Simulation summary

crystal & space group & system & observed & theory & remark & result \\
\hline
ScTaC$_{2}$(11-20) slab & #166 & film 6.3 angstroms in thickness & - & PBEsol & - & electron work function 3.54 eV \\
LuThAl6 & P-6m2 & - & - & LDA & - & formation enthalpy -0.38 eV atom⁻¹ \\
ordered In$_{0.5}$Ga$_{0.5}$Sb & #156 & - & - & SevenNet-l3i5 (machine-learned potential) & - & elastic stiffness c44 12.09 GPa; Hill-averaged Poisson ratio 0.317; Vickers hardness predicted by an empirical model 2.178 GPa; polycrystalline longitudinal sound velocity 3.172 km/s; transverse elastic wave velocity in the polycrystal 1.642 km/s; elastic-constant Debye temperature T$_{D}$ 170.2 K \\
RbAlHf2S4O2 & Cmmm & - & - & SevenNet-l3i5+D3(BJ) (machine-learned potential) & - & elastic-constant Debye temperature T$_{D}$ 353.1 K \\
Zr$_{2}$CN(110) slab & #123 & film 4.6 angstroms in thickness & - & PBEsol & - & calculated energy band gap 0.00 eV \\
Si$_{3}$SnGe$_{2}$ & #8 & - & - & PET-OMat-S (machine-learned potential) & - & mean atomic volume 23.8 Å³/atom \\
V2MoO8 & - & sheet & - & PW91 & doubtful & electron affinity χ 7.20 eV \\
ordered W$_{0.5}$Mo$_{0.5}$Se$_{2}$ & #12 & atomically thin sheet, 1-layer slab & - & HSE06@PBE & - & ionization potential 5.34 eV \\
SrCu2As2 & I4/mmm & neutral As-on-Cu antisite, 25-atom cell, from the pure elements & - & MS2 & doubtful: it includes the strain energy of another functional's geometry & E$_{f}$ 1.48 eV \\
In2SeS & Pmn21 & (100) surface, 8.2 Å film & - & BLYP+D3 & - & electron affinity χ 4.02 eV \\
R-Nb2O5 & C2/m & (100) surface, 6.4 Å film & bulk Nb2O5 (orthorhombic, Pbam): band gap = 3.5 eV & PBEsol & - & calculated minimum vertical band gap 2.812 eV \\
ordered Hf$_{0.5}$Zr$_{0.5}$O$_{2}$(001) slab & #4 & film 10.4 angstroms in thickness & - & PBEsol & - & electron affinity χ 1.51 eV \\
Si2GeSn & R3m & - & - & PBEsol & - & mean atomic volume 24.0 Å³/atom \\
Sr$_{2}$N(11-20) slab & #166 & film 5.7 angstroms in thickness & - & PBEsol & - & electron work function 2.31 eV \\
LiCo2GaO4 & C2/m & - & - & PBEsol & - & lowest zone-center optical phonon frequency (negative if imaginary) -88.93 cm⁻¹ \\
Mo$_{2}$RuIrO$_{8}$ & #65 & neutral missing molybdenum atom (VMo), 24-atom supercell, referenced to the pure elements & - & PBE & - & E$_{f}$ 3.57 eV \\
YTeCl(11-20) slab & #186 & film 4.2 angstroms in thickness & - & r2SCAN & - & surface energy per unit area 0.36 J/m^2 \\
Ti$_{4}$N$_{4}$SO & #8 & - & - & r2SCAN & doubtful: it includes the strain energy of another functional's geometry & formation enthalpy -1.75 eV atom⁻¹ \\
GaTiTaO$_{6}$ & #102 & neutral gallium-on-titanium antisite (GaTi), 36-atom supercell, referenced to the pure elements & - & PBE & - & E$_{f}$ 5.48 eV \\
GaAl5As6 & Pmm2 & Sn substituting for As (site 2 of 4), 1 in 12 & - & PBE & doubtful: it includes the strain energy of another functional's geometry & substitution energy E$_{sub}$ 1.94 eV \\
WNb$_{2}$ & #164 & neutral tungsten-on-niobium antisite (WNb), biaxial ε$_{∥}$ = +1% in (0001) ({111} in cubic indices), 27 atoms/cell, W-rich chemical potentials & - & PBE & - & E$_{f}$ -0.11 eV \\
HfZrN$_{2}$Cl$_{2}$ & #160 & neutral missing zirconium atom (VZr), simulation box of 24 atoms & - & PBE+D3(BJ) & - & average outward breathing displacement of the defect's nearest neighbours 0.122 angstrom; maximum host-atom displacement 0.147 angstrom \\
CoFe$_{3}$(110) slab & #123 & film 5.9 angstroms in thickness & - & PBEsol & - & magnetization M 2.37 Bohr magnetons per atom \\
ordered TiSi$_{0.5}$Ge$_{0.5}$(010) slab & #187 & film 7.0 angstroms in thickness & - & PBEsol & - & surface energy per unit area 1.72 J/m^2 \\